According to r2SCAN+rVV10 with HSE06 band edges, Rh on the Al site in AlSb (growth conditions chosen to minimise the dopant's formation energy, chemical potentials of -1.83 eV (Rh) and -0.48 eV (Al) referenced to the elements) (remark: not checked against measurements) has a formation energy in the +2 charge state with the Fermi level at the valence band maximum of 2.68 eV, a formation energy in the +1 charge state with the Fermi level at the valence band maximum of 2.79 eV, a formation energy in the 0 charge state with the Fermi level at the valence band maximum of 3.35 eV, a formation energy in the -1 charge state with the Fermi level at the valence band maximum of 4.29 eV, a formation energy in the -2 charge state with the Fermi level at the valence band maximum of 5.69 eV and a formation energy in the -3 charge state with the Fermi level at the valence band maximum of 7.89 eV.
According to HSE06 hybrid DFT, Mo on Si's site in 4H-SiC (space group P63mc) (4H polytype, charge 0, spin 1, on the quasi-cubic site of Si, about C3v symmetry, nucleus: Mo with 4 C at 2.02 to 2.07 Å, part of the defect and with the most spin) (remark: transition-metal guests' couplings missed their lab check; the orbital term is left out, and may be large) has a smallest-magnitude principal value of the ⁹⁵Mo hyperfine tensor of 49.8 MHz, a middle-magnitude principal component of the molybdenum-95 hyperfine interaction of 61.2 MHz, a largest-magnitude principal value of the ⁹⁵Mo hyperfine tensor of 61.2 MHz and a core contribution to the Fermi contact term of ⁹⁵Mo of 15.0 MHz.
At the rev-vdW-DF2//r2SCAN+rVV10 level, the reaction NH2(surface) + 1/2 Br2(g) → Br(surface) + 1/2 N2(g) + H2(g) on GaN(0001), with NH2 on three in four of the top Ga atoms and NH3 on the rest, after replacing 5.7 NH2 per nm² by Br (1.05 nm² cell) (remark: not checked against measurements; a rebuilt layer, which a real surface needn't reach; the polar slab has an unscreened field) shows an average reaction energy from zero to this coverage of -0.51 eV.
According to PBEsol on r2SCAN+rVV10 geometries, MgO in the rock-salt structure with Zn occupying 8 of the 16 Mg sites in the cell (stress-free P1 structure, one SQS configuration, axes of the pseudocubic cell with a ≤ b ≤ c) (remark: not checked against measurements) has an a-axis Born effective charge averaged over the Zn atoms of 2.28 e, an average Z*bb(Zn) of 2.28 e, an average c-axis Born charge of zinc of 2.28 e, an a-axis Born effective charge averaged over the Mg atoms of 2.06 e, an average Z*bb(Mg) of 2.06 e and an average c-axis Born charge of magnesium of 2.06 e.